Computed values

| crystal | symmetry | system | theory | remark | result |
|---|---|---|---|---|---|
| C4H9P7 | P21/m | - | r2SCAN+D3(BJ) | - | hole effective mass mh* harmonically averaged over directions 1.592 m₀ |
| Zr2N2Te | Immm | - | mBJ | - | hole effective mass mh* harmonically averaged over directions 0.749 m₀ |
| carbon dioxide | P4₂/mnm | pressure: 2 GPa | PBEsol+D3 | doubtful | hole effective mass mh* harmonically averaged over directions 2.373 m₀ |
| Xe | Im-3m | +3.6% shear strain between [001] and [110] | HSE06+D3 | doubtful | hole effective mass mh* harmonically averaged over directions 2.006 m₀ |
| Ga2STe2 | Imm2 | - | HLE17 | doubtful | hole effective mass mh* harmonically averaged over directions 0.511 m₀ |
| Ga₄Al₃PAs₆ | R3m | - | r2SCAN-L | - | hole effective mass mh* harmonically averaged over directions 0.199 m₀ |
| PbSnZnSe₃ | P3m1 | - | DFT (r2SCAN) | - | hole effective mass mh* harmonically averaged over directions 0.534 m₀ |
| B₂Al₃P₅ | R3m | - | DFT (PBEsol) | - | hole effective mass mh* harmonically averaged over directions 0.347 m₀ |
| B8 magnesium telluride | - | - | DFT-LDA | - | hole effective mass mh* harmonically averaged over directions 0.280 m₀ |
| PoPBr | P3m1 | - | r2SCAN+D3(BJ) | - | hole effective mass mh* harmonically averaged over directions 0.186 m₀; arithmetic mean of the Voigt and Reuss shear moduli 21.91 GPa; Young's modulus (Voigt–Reuss–Hill average) 52.65 GPa; c11 81.57 GPa; c12 21.94 GPa |
| L-LiTa₃O₈ | - | - | TASK | doubtful | hole effective mass mh* harmonically averaged over directions 2.029 m₀ |
| MgCd₂Te₃ | Cc | - | DFT-LDA | - | hole effective mass mh* harmonically averaged over directions 0.223 m₀ |
| Li₂HCl | R-3m | biaxially strained by +1% in the (0001) plane | vdW-DF-cx | - | hole effective mass mh* harmonically averaged over directions 0.843 m₀; E(ε) − E(0) 0.604 meV/atom; average in-plane stress (tensile positive) 0.812 GPa |
| C₁₈H₈N₄O₂ | C2/m | pressure: 1.5 GPa | DFT (r2SCAN) | - | hole effective mass mh* harmonically averaged over directions 1.726 m₀ |
| C3H12GaN | R3m | at 6 GPa | HSE06+D3 | doubtful | hole effective mass mh* harmonically averaged over directions 1.267 m₀ |
| CsRb₃P₂Br₁₀ | Pmm2 | pressure: 1 GPa | DFT (r2SCAN) | - | hole effective mass mh* harmonically averaged over directions 1.593 m₀ |
| HfTi2SiO8 | Immm | - | DFT (PBEsol) | - | hole effective mass mh* harmonically averaged over directions 1.774 m₀ |
| Si₂GeC₃ | Cm | - | GFN1-xTB (tight binding) | - | hole effective mass mh* harmonically averaged over directions 1.044 m₀ |
| Zn₄AtI₇ | Cm | - | hybrid DFT (HSE06) | doubtful | hole effective mass mh* harmonically averaged over directions 0.705 m₀ |
| TiSn₃S₇Se | R3m | - | hybrid DFT (HSE06) | doubtful | hole effective mass mh* harmonically averaged over directions 0.910 m₀ |
| C4H4TlI3N2 | P-1 | - | N12 | doubtful | hole effective mass mh* harmonically averaged over directions 3.070 m₀ |
| ordered Ba₀.₅Sr₀.₅Cl₂ | P4/mmm | biaxially strained by +0.8% in the (110) plane | TASK | - | hole effective mass mh* harmonically averaged over directions 1.245 m₀ |
| Sn₂Pb₂SSe₃ | P3m1 | - | DFT (r2SCAN) | - | hole effective mass mh* harmonically averaged over directions 0.570 m₀ |
| SnSO₃ | P2₁/m | cell parameters taken from PbSO₃ | DFT-LDA | - | hole effective mass mh* harmonically averaged over directions 2.151 m₀ |